DFT results

## LiCa2Y3S6 [C2/m]
LDA results
density of states within about 0.4 eV of the Fermi level: 0.303 states/eV per atom